- Mg$_6$CuAu$_5$ (Cmmm, #65): r2SCAN meta-GGA real part of the dielectric function at 633 nm -30, Im(ε) at 633 nm 15
- Y2Rh4SnGe3 (P-4m2): r2SCAN meta-GGA 450 nm reflectance 43 %, 550 nm reflectance 49 %, 633 nm reflectance 58 %, 650 nm reflectance 58 %
- Cs2ThBr2Cl4 (No. 12): r²SCAN+rVV10 effective mass of holes at 3° to the c-axis 3.7 m_e, m$_h$ at 3° to the (100) plane normal 4.0 m_e, hole mass along the b-axis 7.1 m_e
- MgScGaCl$_6$ (P$\bar{3}$1c, #163): r²SCAN+rVV10 (V$_{xx}$ − V$_{yy}$)/V$_{zz}$ at the Ga site 0.00, Ga quadrupolar coupling magnitude 1.91 MHz, highest-frequency Ga NQR line 0.954 MHz, EFG V$_{zz}$ (Cl) -5.70 ×10²¹ V/m², (V$_{xx}$ − V$_{yy}$)/V$_{zz}$ at the Cl site 0.33, Cl quadrupolar coupling magnitude 11.3 MHz
- IrCuAl$_2$ (Cmme, #67): r2SCAN meta-GGA Fermi-level density of states g(E$_F$) in the presence of SOC 0.08 per eV per atom, E$_{coh}$ with spin-orbit coupling 5.07 eV/atom
- Zr$_5$Fe$_2$Pd (I4/mcm, #140): r2SCAN meta-GGA Zr 4d PDOS at E$_F$ (states/eV/Zr atom) 0.94, Fe 3d PDOS at E$_F$ (states/eV/Fe atom) 0.74, Pd 4d PDOS at E$_F$ (states/eV/Pd atom) 0.19
- V$_3$As$_2$O$_9$ (P4bm, #100): HSE06 hybrid DFT magnitude of the largest V magnetic moment within atomic spheres 0.72 μ_B, magnitude of the largest O magnetic moment within atomic spheres 0.11 μ_B
- Sc$_5$ZrIn$_6$ (Immm, #71): r2SCAN meta-GGA elastic constant C$_{44}$ 65.1 GPa, elastic constant C$_{55}$ 36.9 GPa, elastic constant C$_{66}$ 65.0 GPa